DFT results

GGA-PBE predicts that Sc₅NiSi₄ (C2/c) has a crystallographic density Dx of 3.63 g/cm^3, a decomposition energy ΔEd (compound minus competing phases) of 67 meV/atom, a crystal binding energy relative to isolated atoms of 5.12 eV/atom and a total density of states (TDOS) at EF of 0.79 per eV per atom. GGA-PBE predicts that Cu3TeS4 (P-43m) has a magnetic moment of 0.00 μB/atom. r²SCAN+rVV10 gives TlCuAu₄S₃ (Cc) a crystallographic density Dx of 10.06 g/cm^3 and a crystal binding energy relative to isolated atoms of 3.59 eV/atom. r²SCAN+rVV10 predicts that ordered Ba₂Cd₀.₅Zn₀.₅P₂ (P2₁) has a volume per atom of 29.4 A^3/atom. r²SCAN+U predicts that CoV₂O₅F₂ (Pnc2) has an enthalpy of formation of -2.24 eV/atom. r2SCAN meta-GGA predicts that Ta2Co3Ni (R-3m) has an enthalpy of formation of -0.14 eV/atom. Experimentally, Na3Sb (P63/mmc) has a density of 2.67 g/cm³ (Na3As type). GGA-PBE gives hexagonal trisodium antimonide (P6₃/mmc) a crystallographic density Dx of 2.66 g/cm^3, a decomposition energy ΔEd (compound minus competing phases) of -72 meV/atom and a crystal binding energy relative to isolated atoms of 1.93 eV/atom. r2SCAN meta-GGA predicts that Mg₂P₂O₇·2H₂O (C2) has a magnetic moment of 0.00 μB/atom. r²SCAN+U gives FeCrVO7 (R3) a theoretical minimum direct band gap of 2.31 eV. r2SCAN meta-GGA predicts that LuHfNbO₆ (P312) has a crystallographic density Dx of 7.83 g/cm^3, a decomposition energy ΔEd (compound minus competing phases) of 103 meV/atom and a crystal binding energy relative to isolated atoms of 7.24 eV/atom. r²SCAN+rVV10 gives Na₃LaBi₂ (I4̄2d) a volume per atom of 35.7 A^3/atom. GGA-PBE gives RbCdAuS₂ (Pcca) a crystallographic density Dx of 5.24 g/cm^3, a decomposition energy ΔEd (compound minus competing phases) of 9 meV/atom and a crystal binding energy relative to isolated atoms of 2.86 eV/atom.